Crystal & Space group & Functional & Result & experiment \\
\hline
TlFeS$_2$ & I$\bar{4}$m2, #119 & r²SCAN+rVV10 & theoretical density 6.07 g/cc; E$_{compound}$ − E$_{competing}$ phases 38 meV/atom; E$_{coh}$ 3.88 eV/atom & TlFeS2 (raguinite): density 6.33 g/cm³ (from X-ray cell) \\
tetragonal TiRh & - & r²SCAN, from the Fermi surface & average plasma frequency 5.29 eV & - \\
NaNH$_2$ & Pmmn, #59 & the Bethe-Salpeter equation (on r²SCAN's bands) & Bethe-Salpeter binding energy E$_b$ of the first singlet exciton 0.884 eV; E(first bright exciton) − E(S$_1$) 0.000 meV; total oscillator strength f$_{tot}$ of the first bright exciton 1.50 per nm³; polarization-maximized oscillator strength of the lowest bright excitonic transition 4.5 per nm³; energy of the lowest singlet exciton relative to the lowest triplet 184.8 meV & - \\
LiMg$_2$Pt$_2$Sb$_2$ & P$\bar{4}$m2, #115 & r2SCAN & enthalpy of formation -0.76 eV/atom & - \\